ordered LaInZnTe₀.₅Se₂.₅ in No. 6 was studied in MACE-MPA-0 (machine-learned potential), where its V/N equals 32 Å³ per atom.
Sr2Ca2MgZn3 in Fmmm was studied in MACE-MPA-0 (machine-learned potential), where its V/N equals 29 Å³ per atom.